Calculated properties

Compound	Symmetry	Case	Theory	Remark	Typical nearest-neighbor distance d(O–O) [Å]	Typical nearest-neighbor distance from O to V [Å]	Typical nearest-neighbor distance from O to Si [Å]	Typical nearest-neighbor distance d(V–V) [Å]	Typical nearest-neighbor distance from V to Si [Å]	Typical nearest-neighbor distance d(Si–Si) [Å]
VSi2	No. 180	randomly located oxygen interstitial defects (O_i), c = 5.8/100 per lattice site, FM starting guess	GGA-PBEsol	the interstitials may not be on their most stable site; not fully relaxed	3.58	1.97	1.76	3.04	2.47	2.47